compound, space group, case, theory, result
Ti₃B₄, "C2/m, monoclinic", "C-on-B substitution (3-fold site), 1-in-20 replacement", r2SCAN+rVV10, average DOS within approximately ±0.4 eV of the Fermi level 0.342 states/eV per atom
IrCoNi₂Al₄, "I4mm, tetragonal", "neutral Al vacancy (site 1 of 2), 32-site supercell", mBEEF, average DOS within approximately ±0.4 eV of the Fermi level 0.462 states/eV per atom
MnPd₅As, "P4/mmm, tetragonal", "neutral native Mn interstitial, 28-site supercell", LDA (VWN), average DOS within approximately ±0.4 eV of the Fermi level 0.336 states/eV per atom; spin polarization near the Fermi level 25.89 %; M_tot per cell 23.17 μB; max. atomic spin moment ms 3.980 μB
Ca₂Pd₃Sb, "P6₃/mmc, hexagonal", -, HSE06 hybrid DFT, average DOS within approximately ±0.4 eV of the Fermi level 0.428 states/eV per atom
Sc2HfZn6, P6/mmm, "neutral Hf-on-Sc antisite, 27-atom cell", vdW-DF3-opt2, average DOS within approximately ±0.4 eV of the Fermi level 0.674 states/eV per atom
Sc₁₀Ga₃Sb₃, "P-62m, hexagonal", "neutral Sc vacancy (next to 3 Ga, 3 Sb and 8 Sc), 32-site supercell", r2SCAN meta-GGA, average DOS within approximately ±0.4 eV of the Fermi level 0.686 states/eV per atom
Hf₂Ge, "I4/mcm, tetragonal", -, HSEsol, average DOS within approximately ±0.4 eV of the Fermi level 0.274 states/eV per atom
Cd₃SnS₄, "P4/mmm, tetragonal", "neutral S vacancy (next to 5 Cd and 1 Sn), 32-site supercell", OFR2, average DOS within approximately ±0.4 eV of the Fermi level 0.144 states/eV per atom